Formula & System & Method & Remark & Result \\
\hline
V_O with H and F added, near the amorphous HfO2/amorphous InGaZn4O7 interface & 0.2 Å into the a-HfO2 from interface 1 & HSE06 hybrid DFT & one site in one model; not checked against measurements & binding energy (positive if bound) relative to a free H atom and a free F atom (charge 0 before and after) 8.47 eV \\
V_O with H and F added, near the amorphous HfO2/amorphous In2O3 interface & 0.6 Å into the a-In2O3 from interface 1 & r2SCAN meta-GGA & one site in one model; not checked against measurements & binding energy (positive if bound) relative to a free H atom and a free F atom (charge 0 before and after) 7.08 eV \\
an O vacancy with added H and F near the interface of amorphous SiO2 on amorphous InGaZnO4 (model 2) & 1.7 Å into the amorphous SiO2 from interface 1 & HISS & one site in one model; not checked against measurements & binding energy (positive if bound) relative to a free H atom and a free F atom (charge 0 before and after) 9.39 eV; binding energy (positive if bound) relative to a free H atom and a free F atom (Fermi level at the CBM of amorphous InGaZnO4) 9.39 eV \\
V_O with H and F added, near the amorphous HfO2/amorphous In3GaZn2O8 interface & 0.1 Å into the a-HfO2 from interface 1 & r2SCAN meta-GGA & one site in one model; a lower structure may be missing; not checked against measurements & binding energy (positive if bound) relative to a free H atom and a free F atom (charge +2 before and after) 7.60 eV; binding energy (positive if bound) relative to a free H atom and a free F atom (Fermi level at the VBM of amorphous In3GaZn2O8) 7.60 eV; binding energy (positive if bound) relative to a free H atom and a free F atom (Fermi level at mid-gap of amorphous In3GaZn2O8) 7.60 eV; binding energy (positive if bound) relative to a free H atom and a free F atom (Fermi level at the CBM of amorphous In3GaZn2O8) 7.60 eV \\